Computed values

Calculations on inverse trirutile WCr2O6 with derived from displacements and Berry phases for the dielectric response (r2SCAN+U+rVV10) yield an ω_min of the polar optical modes of 248 cm-1.
Calculations on VDy2O5 (Pnma, no. 62) with derived from displacements and Berry phases for the dielectric response (r2SCAN+U) yield an ω_min of the polar optical modes of 115 cm-1.
Calculations on W2ZnCuO8 (P-1, no. 2) with derived from displacements and Berry phases for the dielectric response (r2SCAN) yield an ω_min of the polar optical modes of 116 cm-1.
With derived from displacements and Berry phases for the dielectric response (r2SCAN), we obtain for VMg2O3 (P-3m1, no. 164) an ω_min of the polar optical modes of 388 cm-1.
With derived from displacements and Berry phases for the dielectric response (r2SCAN+U), we obtain for gadolinium tungstate (Gd2W3O12) (Pbcn, no. 60) an ω_min of the polar optical modes of 104 cm-1.
With derived from displacements and Berry phases for the dielectric response (r2SCAN+U), we obtain for Ni9ZnO10 (P-1, no. 2) an ω_min of the polar optical modes of 165 cm-1.
With derived from displacements and Berry phases for the dielectric response (r2SCAN), we obtain for NbMnLaSrO6 (Pc, no. 7) an ω_min of the polar optical modes of 82 cm-1.
Calculations on Cu3GdBa2O6 (P4/mmm, no. 123) with derived from displacements and Berry phases for the dielectric response (r2SCAN+U) yield an ω_min of the polar optical modes of 98 cm-1.